According to PBEsol ΔSCF on r²SCAN+rVV10 geometries, a surface Al atom (bonded to 3 O, and to F of the adsorbate; 0.4 Å above the adsorbate-free surface's top heavy atom; one of 2 alike) beside reacted NF3 (split into NO (with O from the slab, with no bond to the surface) and 3 × F (on Al)) on clean α-Al₂O₃(0001) surface (coverage 0.73 per nm²) (remark: its lab check passed, but had no case like this; its calibration, in a metal, may not carry over; other products may be lower) has an Al 2p3/2 BE (vs. E_vac of the adsorbate-free surface, one-point calibration to experiment) of 78.07 eV.